DFT results

| formula | symmetry | case | functional | remark | ²⁷Al Fermi contact coupling A_iso [MHz] | axial part b of the aluminum-27 hyperfine interaction (A∥ = A_iso + 2b) [MHz] |
|---|---|---|---|---|---|---|
| 2H-AlN | - | native nitrogen interstitial, charge -2, spin 1/2, about Cs symmetry, nucleus: Al with 5 N at 1.92 to 2.06 Å, 1.97 Å from the atom with the most spin | HSE | this charge is never the stable one; the isotropic part lacks core polarization | 6.80 | 4.95 |
| alpha-Al2O3 | - | vacant oxygen site complexed with a silicon dopant on an aluminum site, charge 0, spin 1/2, about C1 symmetry, nucleus: Al with 5 O at 1.85 to 2.00 Å, 3.48 Å from the atom with the most spin | r²SCAN on HSE06 geometries | this charge is never the stable one; the isotropic part lacks core polarization | 264 | 15.7 |
| alpha-quartz SiO2 | P3221, No. 154 | copper interstitial defect complexed with an aluminum dopant on a silicon site, charge +1, spin 1/2, about C1 symmetry, nucleus: Al with 4 O at 1.67 to 1.81 Å, part of the defect, 2.73 Å from the atom with the most spin | r²SCAN on HSE06 geometries | the isotropic part lacks core polarization | -6.19 | 0.73 |